Zr$_{3}$PdSi$_{3}$ (#12) was studied in vdW-DF2, where its DOS within ~0.4 eV of E$_{F}$ equals 0.466 states/eV per atom.
GaAl$_{4}$N$_{5}$ (#82) (under uniaxial strain of +1% in the [110] direction) was studied in GGA-PBEsol, where its calculated VBM–CBM gap equals 3.19 eV.
KV$_{2}$Br$_{6}$ (#162) (alternating spin-up and spin-down (0001) planes) was studied in GGA-PBEsol, where its DOS within ~0.4 eV of E$_{F}$ equals 0.690 states/eV per atom, its largest atomic spin magnetic moment equals 2.178 Bohr magnetons and its total energy referenced to the ferromagnetically initialised calculation equals 1.69 meV per V atom.
Mo$_{3}$Au$_{2}$ (#139) (lattice parameters set to Nb$_{3}$Au$_{2}$ values) was studied in HISS+SOC, where its DOS within ~0.2 eV of E$_{F}$ equals 0.433 states/eV per atom.
In the lab, PdSi (Pnma) shows a band gap of 0 eV (B31, a metal, no gap). Within mTASK, MnP-type PdSi (Pnma) is found to have a calculated VBM–CBM gap of 0.00 eV.
Within GGA-PBEsol, Ga$_{6}$P$_{2}$AsSb$_{3}$ (#156) (remark: without LO-TO splitting) is found to have a highest phonon wavenumber at q = 0 (without LO–TO splitting) of 350 cm^-1.
ZrPdAuIn (#216) was studied in TM, where its cell volume per atom equals 18.3 Å³ per atom.
Cu$_{2}$Te (#63) (under biaxial strain of +2% in the (010) plane) was studied in r2SCAN+D4+SOC, where its cell volume per atom equals 19.8 Å³ per atom.